Ta<sub>2</sub>Cr<sub>3</sub>Ni [R-3m, #166] by PET-OMat-S (machine-learned potential) => Voigt–Reuss–Hill shear modulus 79.20 GPa, VRH Young's modulus 211.8 GPa, C<sub>11</sub> 326.3 GPa, C<sub>12</sub> 183.9 GPa, C<sub>13</sub> 150.0 GPa, C<sub>33</sub> 334.3 GPa
IrRu<sub>4</sub>Ag<sub>3</sub> [P3m1, #156] by PET-OMat-S (machine-learned potential) => Voigt–Reuss–Hill shear modulus 72.14 GPa, VRH Young's modulus 190.7 GPa, C<sub>11</sub> 361.3 GPa, C<sub>12</sub> 130.8 GPa, C<sub>13</sub> 92.29 GPa, C<sub>33</sub> 272.7 GPa
K<sub>2</sub>TlBr<sub>3</sub> [Immm, #71] by vdW-DF2 => Voigt–Reuss–Hill shear modulus 7.97 GPa, VRH Young's modulus 20.83 GPa, polycrystalline Poisson's ratio ν (Hill average) 0.307, aggregate compressional wave velocity V<sub>P</sub> 2.772 km s⁻¹, polycrystalline transverse sound velocity 1.461 km s⁻¹
BaBi2ZrO6 [R3] by MACE-MPA-0+D3(BJ) (machine-learned potential) => Voigt–Reuss–Hill shear modulus 16.91 GPa, VRH Young's modulus 47.94 GPa, C<sub>11</sub> 142.1 GPa, C<sub>12</sub> 121.4 GPa, C<sub>13</sub> 67.06 GPa, C<sub>33</sub> 111.0 GPa